Computed values

Task: estimate the PBEsol result for the [1-12] step on the (110) surface of Cu (Fm-3m, cubic) (no reconstruction, monolayer-high) (remark: not checked against measurements; not resolved from the numerical error).
Answer: step-step repulsion coefficient A (in an energy per length of A/w² for terraces of width w) 2 meV Å

Q: What does ωB97M-V//ωB97X-D3(BJ) give for the gas-phase dissociation tBuCOOH → (CH3)3CCO + OH (parent molecule: pivalic acid) (remark: not checked against measurements)?
A: The bond dissociation energy at 0 K is 4.62 eV.

Q: What does DD-RSH-CAM give for W on Al's site in Al7BN8 (Cm) (an ordered alloy, on the 4b site with 4 N neighbours at a mean 1.90 Å)?
A: The zero phonon line (hole capture at charge +1) is 3.19 eV, the relaxation energy (hole capture at charge +1) is 1.26 eV, the mean phonon energy (hole capture at charge +1) is 72 meV, the lower bound on the Huang Rhys factor (hole capture at charge +1) is 17.5, the classical barrier to nonradiative capture (hole capture at charge +1) is 0.74 eV and the emission peak if radiative (hole capture at charge +1) is 1.93 eV.

Task: estimate the r²SCAN result for a Zn atom (bonded to 4 O; 3.39 Å from the defect) at an O vacancy holding one H (charge +1; as H on metal; the missing O was bonded to 2 In, 1 Ga and 1 Zn; nearest metals In at 2.1 Å, Ga at 2.1 Å, In at 2.2 Å, Zn at 2.4 Å and Zn at 3.4 Å) in amorphous In-Ga-Zn oxide (In:Ga:Zn = 4:1:1) (remark: such values missed their lab check; a learned potential made the glass).
Answer: quadrupole coupling C_Q of ⁶⁷Zn 23.9 MHz and field-gradient asymmetry η 0.80

Task: estimate the binary-encounter-Bethe (BEB) theory on Hartree-Fock orbitals with an ωB97M-V threshold result for gaseous MoMeF (name: fluoro(methyl)molybdenum) (remark: not checked against measurements; Hartree-Fock's electronic state may differ from DFT's).
Answer: peak total electron-impact ionization cross section 8.97 Å² and electron energy at the peak of the ionization cross section 80 eV

Q: What does r2SCAN + T-matrix and Boltzmann transport give for a Cr-on-In substitution in ZnInGaO₄ (R3m, rhombohedral) (ordered structure, neutral defect, 3 unpaired electrons, defect concentration 1 × 10²⁰ cm⁻³, directionally averaged) (remark: this method missed its lab check; leaves out scattering by the defect's spin or reorientation; the real, disordered material conducts heat much less well)?
A: The lattice thermal conductivity at 300 K (free paths limited by boundaries to 20 nm) is 5.42 W/(m K), the lattice thermal conductivity at 300 K (free paths limited by boundaries to 100 nm) is 9.63 W/(m K) and the lattice thermal conductivity at 300 K (free paths limited by boundaries to 1000 nm) is 16.4 W/(m K).

Task: estimate the PBEsol result for an Al-on-Ga substitution in β-Ga₂O₃ (C2/m, monoclinic) (neutral defect on the tetrahedral Ga site).
Answer: on-site force constant of Al (softest direction) 21.2 eV/Å², on-site force constant of Al (intermediate direction) 25.4 eV/Å² and on-site force constant of Al (stiffest direction) 27.9 eV/Å²

Task: estimate the r2SCAN+rVV10 result for polar o-phase (Pca21) ZrO₂ containing uncompensated O vacancies at a site concentration of 3.12% (Zr₃₂O₆₂ supercell, 0% biaxial strain in the (111) film plane, monodomain, long axis in direction 1 and fluorite-referenced polarization in direction 3).
Answer: clamped-ion piezoelectric constant e33 0.67 C/m², internal-strain part of the piezoelectric constant e33 -2.69 C/m² and clamped-ion elastic constant C33 403 GPa

Task: estimate the scalar-relativistic ωB97M-V result for an isolated neutral Ga–Os atom pair (different orbitals for different spins, lowest state found) (remark: unlike r2SCAN's).
Answer: net number of unpaired spins (1.4 Å apart) 1 and net number of unpaired spins (1.5 Å apart) 1

Task: estimate the rev-vdW-DF2 result for CCHCHCO(a) → CHCHC(a) + CO(a) on the ruthenium (10-11) surface (remark: this method missed its lab check).
Answer: activation barrier from the adsorbed reactant 0.79 eV

Task: estimate the HSE06-D3//r2SCAN+rVV10 result for AlMe2Cl adsorbed on amorphous SiO2 with 4.1 F per nm² (coverage 0.69 per nm², intact) (remark: not checked against measurements; one small patch, and a learned potential made the glass; counts from the monomer, though the vapour can be largely dimers; the surface is metastable, as it has a lower form; at best metastable, as a reacted form is lower in r2SCAN+rVV10).
Answer: adsorption energy (negative if bound) -0.73 eV

Q: What does HSE06 give for Cl on O's site in amorphous In-Ga-Zn oxide (In:Ga:Zn = 1:3:2) (at an O site originally bonded to Ga at 1.89 Å, Zn at 1.99 Å, Zn at 1.99 Å, Zn at 2.00 Å) (remark: a learned potential made the glass; not checked against measurements; one site in one model; includes a lasting rearrangement of the glass)?
A: The reaction energy of filling the O vacancy (negative if favourable) (from ½Cl2, charge 0 when empty and +1 when filled, Fermi level at the conduction band minimum) is -1.82 eV and the reaction energy of filling the O vacancy (negative if favourable) (from ½Cl2, charge +2 when empty and +1 when filled, Fermi level at the conduction band minimum) is -1.37 eV.

Task: estimate the optB88-vdW//rev-vdW-DF2 result for Al(CH₃)₃F* dissociation to Al(CH₃)₃* + F* on the (110) face of the γ phase of TiAl, Al-terminated (remark: the same calculation in rev-vdW-DF2 missed its lab check; the surface itself rearranges; DFT didn't follow the whole path; further bonds break past the saddle).
Answer: activation barrier from the adsorbed reactant 0.74 eV

Q: What does LAK + Boltzmann transport with a constant mean free path give for Lu₂NiSn₆ (Cmmm, orthorhombic) (r2SCAN-optimized geometry with lattice parameters a < c < b) (remark: not checked against measurements)?
A: The transverse orbital magnetoresistance Δρ/ρ (averaged over three axes, with field times mean free path at 100 T nm) is 3.0 %, the transverse orbital magnetoresistance Δρ/ρ (averaged over three axes, with field times mean free path at 1000 T nm) is 77 %, the longitudinal orbital magnetoresistance Δρ/ρ (averaged over three axes, with field times mean free path at 100 T nm) is 1.4 % and the longitudinal orbital magnetoresistance Δρ/ρ (averaged over three axes, with field times mean free path at 1000 T nm) is 22 %.

Task: estimate the PBE0-D3(BJ)/SMD//B3LYP-D4 result for Si-O bond breaking by H₂SO₄(aq) in SiO₂ modeled as a Si(OSiH₃)(OH)₂-OSiH₃ cluster (associative mechanism, 3 additional explicit waters, preformed etchant complex at 1 mol/L) (remark: this method missed its lab check).
Answer: Gibbs energy of the reactant complex relative to the separated reactants (25 °C) 8.1 kJ/mol, Gibbs energy of the first transition state relative to the separated reactants (Si-O forms and 2 H transfers, 25 °C) 68.6 kJ/mol, Gibbs energy of the intermediate relative to the separated reactants (adduct, 25 °C) 66.6 kJ/mol, Gibbs energy of the second transition state relative to the separated reactants (Si-O breaks, 25 °C) 72.8 kJ/mol and Gibbs energy of the product complex relative to the separated reactants (25 °C) 34.6 kJ/mol

Task: estimate the r2SCAN+rVV10 result for the reaction Si-N + H2 → Si-H + H-N of one molecule with one Si-N bond in Si₄₀O₄₀N₁₈C₁₀H₁₄ model of amorphous SiOCN with 11 at.% hydrogen (at one 1.74 Å bond picked for a low transition state, with the attacked Si bonded to 1 O, 1 N and 2 C, and the leaving N to 1 H and 2 Si at angles of 113° and 121° to the bond) (remark: this method missed its lab check on reaction energies; the glass is a bond-switching model).
Answer: reaction energy (from the free gas and the empty glass, negative if favourable) 0.77 eV

Task: estimate the harmonic transition-state theory on RPBE//rev-vdW-DF2 result for the step BH₃* + Br* → BH₂* + HBr* on Mo(110) with a preadsorbed Br coverage of 6.2 nm⁻² (surface cell area 1.12 nm²) (remark: the barrier may be too high, as the path starts above the reactants' lowest state).
Answer: log10 of the forward rate constant in s⁻¹ (200 °C, per site at unit coverages) -11.5, log10 of the forward rate constant in s⁻¹ (300 °C, per site at unit coverages) -7.1, log10 of the forward rate constant in s⁻¹ (400 °C, per site at unit coverages) -3.9 and log10 of the backward rate constant in s⁻¹ (300 °C, per site at unit coverages) 7.2

Q: What does ωB97M-V//ωB97X-D3(BJ) give for the gas-phase dissociation RuCp(SiH3)(CO) → Ru(SiH3)(CO) + Cp (remark: not checked against measurements)?
A: The bond dissociation energy at 0 K is 4.30 eV.

Task: estimate the rev-vdW-DF2 on r2SCAN+rVV10 geometries result for one Ne atom in amorphous TiO2 (at one cell's lowest site, centred 2.39 Å from the nearest atom of the undisturbed glass, closest contact Ne to O 2.51 Å) (remark: not checked against measurements; a learned potential made the glass).
Answer: solution energy (from the free gas, negative if bound) 0.34 eV

Task: estimate the r²SCAN result for N on O's site with added F near the interface of amorphous SiO2 on amorphous InGaZnO4 (model 2) (6.4 Å into the amorphous InGaZnO4 from interface 1) (remark: one site in one model; shallow levels aren't counted; a nearby site is lower; a lower state of another sort isn't counted; includes a wider rearrangement of the stack; its depth differs with its charge).
Answer: stable charge with the Fermi level at the VBM of amorphous InGaZnO4 4 e and stable charge with the Fermi level at the CBM of amorphous InGaZnO4 -2 e

Task: estimate the scalar-relativistic r2SCAN result for an isolated neutral Ne–In atom pair (different orbitals for different spins, lowest state found).
Answer: expectation value of S² (1.1 Å apart) 0.76, expectation value of S² (1.2 Å apart) 0.76, expectation value of S² (1.3 Å apart) 0.76, expectation value of S² (1.4 Å apart) 0.76, expectation value of S² (1.5 Å apart) 0.76 and expectation value of S² (1.6 Å apart) 0.76

Q: What does LAK on r2SCAN geometries give for an In atom (bonded to 5 O at 2.10 to 2.20 Å) in indium gallium oxide (amorphous, 1 In per 2 Ga) (sample 1, generated by quenching, no defect introduced) (remark: such values missed their lab check, which had only other elements; a learned potential made the glass)?
A: The quadrupole coupling C_Q of ¹¹⁵In is 146 MHz.

Q: What does HSE06 give for an O vacancy near the interface of SiO2 on Si(001) (3.1 Å into the amorphous SiO2 from interface 2, at a site bonded to 2 Si, Fermi level at the VBM of Si, against O2 molecules) (remark: one site in one model; probably a metastable form; not checked against measurements)?
A: The formation energy (charge +1) is 7.84 eV.

Q: What does r2SCAN+rVV10 give for free-standing wz-GaN(10-10) (bulk space group P6_3mc, thickness of 8 cation layers) (clean surface) (remark: the same calculation in HSE06 missed its lab check; the k-mesh can miss a band edge)?
A: The ionisation energy (from the bulk band edge, mean of both faces) is 6.05 eV.

Q: What does rev-vdW-DF2 give for the reaction Ti(N(CH3)2)2* → Ti(N(CH3)2)* + N(CH3)2* on N/Ti-terminated TiN(100) (remark: this method missed its lab check)?
A: The activation barrier from the adsorbed reactant is 2.10 eV.

Task: estimate the r²SCAN result for interstitial O in amorphous Ga-Zn-O with an Ga/Zn atomic ratio of 2/1 (at a site where it rests at charge 0 as a peroxide ion, with O bonded to Zn at 1.94 Å, Ga at 2.20 Å, and O bonded to Ga at 1.90 Å, Zn at 2.00 Å) (remark: a learned potential made the glass; not checked against measurements, and a related check on crystals missed; the RPA puts such levels lower in energy; one site in one model).
Answer: transition level below conduction band (0/-2) 1.06 eV

Q: What does optB88-vdW//rev-vdW-DF2 give for CH3CH2CH3 adsorbed on Si/Ti-terminated C54-TiSi2(131) (axes a < b < c) (remark: the same calculation in rev-vdW-DF2 missed its lab check on binding energies)?
A: The harmonic free energy of adsorption at 10 Pa (200 °C) is 0.42 eV, the harmonic free energy of adsorption at 10 Pa (300 °C) is 0.64 eV and the harmonic free energy of adsorption at 10 Pa (400 °C) is 0.87 eV.

Task: estimate the rev-vdW-DF2//r2SCAN+rVV10 result for the reaction Zn* + 2 Cl* + 2 THF(g) → Zn vacancy + ZnCl2(THF)2(g) at a top Zn atom (originally bonded to 4 Cl) on ZnCl₂(100) (δ polymorph) (1.82 nm² surface cell) (remark: not checked against measurements).
Answer: overall reaction energy per atom removed 0.84 eV

Task: estimate the LDA result for charge-compensated Ni-doped tetragonal HfO₂ (P42/nmc) with Ni on 6.25% of cation sites and vacancies on 3.12% of O sites (fully relaxed, single Hf₃₀Ni₂O₆₂ SQS) (remark: the same calculation in r2SCAN+rVV10 missed its lab check; the tetragonal cell is distorted, and is tetragonal only on average).
Answer: energy relative to the polar Pca21 phase 1.7 meV per formula unit

Task: estimate the r²SCAN result for a C-on-As substitution complexed with a H interstitial defect in zinc-blende GaAs (F-43m, cubic) (charge 0, C3v symmetry, local vibrational mode: the 3rd highest of 4, 2-fold degenerate).
Answer: isotope shift of the harmonic wavenumber (D in place of the defect's H) -78.1 cm-1, harmonic H/D wavenumber ratio (D in place of the defect's H) 1.163 and isotope shift of the harmonic wavenumber (¹³C in place of ¹²C at the defect's C) -16.4 cm-1

Task: estimate the B3LYP-D4/C-PCM result for the second intermediate in the aqueous cleavage of the Si-O bond of Si(OH)3-OH by water (helped by H3PO4) (3 further explicit waters, etchant at 1 mol/L, associative path; at this point: adduct).
Answer: Si-O distance (bond to the leaving group) 2.011 Å

Task: estimate the HSE06 result for the O self-interstitial in C-type Y₂O₃ (charge -1, spin 1/2, about C1 symmetry, nucleus: Y with 7 O at 2.25 to 2.46 Å, 2.46 Å from the atom with the most spin) (remark: this charge is never the stable one; the isotropic part lacks core polarization).
Answer: isotropic ⁸⁹Y hyperfine coupling a -0.43 MHz and axial ⁸⁹Y hyperfine coupling b (A∥ = a + 2b) -1.61 MHz